DFT results

According to r2SCAN, with a core hole, K2SiO3 (C2/m) (element: O) has an average O 1s binding energy (core-hole method) of 528.84 eV and a maximum O 1s BE difference between sites of 1.56 eV.